Within r2SCAN+D3(BJ)-ATM, the (100) surface of Rh5Ge3 [Pbam] (5.4 Å film) is found to have a N(E) within ~0.2 eV of E_F of 0.827 states/eV per atom.
Within DFT-LDA, Mg6In2Ga [P-62m] is found to have a N(E) within ~0.2 eV of E_F of 0.345 states/eV per atom.
Within HSE06 hybrid DFT, LaSrTeSe [R3m] is found to have a N(E) within ~0.2 eV of E_F of 0.391 states/eV per atom and a mean Fermi velocity ⟨v_F⟩ of 5.976 10⁵ m/s.
a Co2RhIr(100) slab [I-4m2] (3.6 Å thin film) was studied in DFT (PBEsol), where its N(E) within ~0.2 eV of E_F equals 1.642 states/eV per atom, its spin polarization ratio near the Fermi energy equals -30.84 % and its max. atomic spin moment m_s equals 1.919 μ_B.
Within r2SCAN+rVV10, the (110) surface of Hf2ZrNi [P4/mmm] (11.2 Å film) is found to have a N(E) within ~0.2 eV of E_F of 0.889 states/eV per atom.
Within r2SCAN meta-GGA, a Sn2InPd3(110) slab [Cmcm] (12.2 Å thin film) is found to have a N(E) within ~0.2 eV of E_F of 0.470 states/eV per atom.
Within r2SCAN meta-GGA, GaVHf [P4/nmm] is found to have a N(E) within ~0.2 eV of E_F of 0.783 states/eV per atom.
Within HSEsol, a Zr2O(010) slab [Pnnm] (8.5 Å thin film) is found to have a N(E) within ~0.2 eV of E_F of 0.852 states/eV per atom.
a SnFe5(10-10) slab [P-3m1] (7.1 Å thin film) was studied in DFT (PBEsol), where its N(E) within ~0.2 eV of E_F equals 0.864 states/eV per atom, its spin polarization ratio near the Fermi energy equals -33.54 % and its max. atomic spin moment m_s equals 2.480 μ_B.
V2Pt3Zn [P4/mmm] was studied in DFT (PBEsol), where its N(E) within ~0.2 eV of E_F equals 0.588 states/eV per atom.
Within SG4, Sn3Au2 [P6_3/mmc] is found to have a N(E) within ~0.2 eV of E_F of 0.437 states/eV per atom.
Within DFT-LDA, the (110) surface of Pt4Ni [I4/m] (8.6 Å film) is found to have a N(E) within ~0.2 eV of E_F of 1.976 states/eV per atom, a spin polarization ratio near the Fermi energy of -14.74 % and a max. atomic spin moment m_s of 0.591 μ_B.